{"compound": "CoNiGa2", "space_group": "P4/mmm", "method": "rSCAN", "net magnetic moment [μB/atom]": 0.28}